TiRhNi<sub>2</sub> (I4/mmm, tetragonal)
functional: MACE-MPA-0 (machine-learned potential)
ΔH<sub>f</sub>: -0.47 eV per atom

Y<sub>2</sub>Ga<sub>2</sub>AlN<sub>5</sub> (R3m, rhombohedral)
functional: r2SCAN+D3(BJ)
ΔH<sub>f</sub>: -1.06 eV per atom

LiLa2AuO2Se2 (P-4m2)
functional: GGA-PBEsol
ΔH<sub>f</sub>: -2.21 eV per atom

Cs<sub>2</sub>Hg<sub>2</sub>Br<sub>2</sub>ICl<sub>3</sub> (Pm, monoclinic)
functional: PBEsol+D3(BJ)
remark: doubtful: it includes the strain energy of another functional's geometry
ΔH<sub>f</sub>: -1.26 eV per atom

Cd<sub>7</sub>HgSe<sub>8</sub> (P3m1, trigonal)
functional: GGA-PBEsol
ΔH<sub>f</sub>: -0.52 eV per atom

Ba<sub>2</sub>Sr<sub>2</sub>AsBiO (Imm2, orthorhombic)
functional: GGA-PBEsol
ΔH<sub>f</sub>: -1.56 eV per atom

NbVCu2Ge4 (P4mm)
functional: PET-OMAD-S (machine-learned potential)
ΔH<sub>f</sub>: -0.26 eV per atom

Cs₂SeSO₅ (P1)
functional: r2SCAN+rVV10
ΔH<sub>f</sub>: -1.54 eV per atom

TiVIr<sub>2</sub>O<sub>8</sub> (Immm, orthorhombic)
functional: SCAN
remark: doubtful: it includes the strain energy of another functional's geometry
ΔH<sub>f</sub>: -1.95 eV per atom

Ti<sub>3</sub>V<sub>2</sub>WRh<sub>3</sub>Ga<sub>3</sub> (Imm2, orthorhombic)
functional: HSE06 hybrid DFT
ΔH<sub>f</sub>: -0.73 eV per atom

Ge<sub>2</sub>TeSe<sub>6</sub> (C2/m, monoclinic)
functional: rVV10
ΔH<sub>f</sub>: -0.04 eV per atom

PtAg<sub>2</sub>Cu (Cmmm, orthorhombic)
functional: GGA-PBEsol
ΔH<sub>f</sub>: 0.04 eV per atom

InAl<sub>3</sub>N<sub>3</sub>As (P3m1, trigonal)
functional: HSE06 hybrid DFT
ΔH<sub>f</sub>: -0.57 eV per atom

Cs<sub>2</sub>Ag<sub>2</sub>HfSe<sub>3</sub>S (P1, triclinic)
functional: rev-vdW-DF2
remark: doubtful: it includes the strain energy of another functional's geometry
ΔH<sub>f</sub>: -1.04 eV per atom

RbZnInBr<sub>6</sub> (P312, trigonal)
functional: PBEsol+D3(BJ)
ΔH<sub>f</sub>: -1.29 eV per atom

PbGe<sub>3</sub> (P-4m2, tetragonal)
functional: OFR2
ΔH<sub>f</sub>: 0.17 eV per atom